Computed values

Calculations on boron nitride (BN) [F$\bar{4}$3m, no. 216] with r2SCAN with independent particles and HSE06's gap, at 589 nm yield a birefringence at 589 nm (if below the direct band gap) of 0.000 and an index of refraction at λ = 589 nm (if hν is below the direct bandgap) of 2.06.